At the r2SCAN+SOC level, hexagonal Ga4MgSr (space group No. 187) shows a density of states within about 0.2 eV of the Fermi level of 0.241 states/eV per atom. According to r2SCAN+D3(BJ), rhombohedral NiIrBa2 (space group No. 160) has a density of states within about 0.2 eV of the Fermi level of 0.525 states/eV per atom, a mean Fermi velocity of 2.806 10⁵ m/s, a spin polarisation near the Fermi level of 7.09 % and a largest spin moment on one atom of 0.078 μB. At the PBEsol level, orthorhombic MoTiGe (space group No. 59) shows a density of states within about 0.2 eV of the Fermi level of 0.624 states/eV per atom, a shear modulus (Hill average) of 78.70 GPa, a Young's modulus (Hill average) of 206.3 GPa, a Drude plasma energy (mean over directions) of 3.075 eV, a resistivity times mean free path, ρλ (mean over directions) of 16.76 10⁻¹⁶ Ω m² and a Poisson's ratio (Hill average) of 0.311. At the PBEsol+SOC level, tetragonal Sn2Mn2Sr (space group No. 139) shows a density of states within about 0.2 eV of the Fermi level of 0.483 states/eV per atom, a largest spin moment on one atom of 3.388 μB and a largest orbital moment on one atom, in size of 0.029 μB. According to r2SCAN, tetragonal Au6PdZn (space group No. 139) (remark: doubtful) has a density of states within about 0.2 eV of the Fermi level of 0.298 states/eV per atom. According to r2SCAN, tetragonal InIr2Ti (space group No. 123) (using the ScIr2In cell parameters) has a density of states within about 0.2 eV of the Fermi level of 0.596 states/eV per atom, a mean Fermi velocity of 3.566 10⁵ m/s, a Drude plasma energy (mean over directions) of 3.977 eV, a Drude plasma energy (in the basal plane) of 1.548 eV, a Drude plasma energy (along c) of 6.531 eV and a resistivity times mean free path, ρλ (mean over directions) of 16.19 10⁻¹⁶ Ω m². According to PBEsol, A15 IrV3 (space group No. 223) (-1.5% [001] uniaxial strain) has a density of states within about 0.2 eV of the Fermi level of 0.665 states/eV per atom, an energy relative to the unstrained cell of 4.018 meV/atom and a uniaxial stress, positive in tension of -6.467 GPa. At the LAK level, orthorhombic MoTi2Hf (space group No. 71) (using the HfTi2Cr cell parameters) shows a density of states within about 0.2 eV of the Fermi level of 0.981 states/eV per atom and a mean Fermi velocity of 3.286 10⁵ m/s.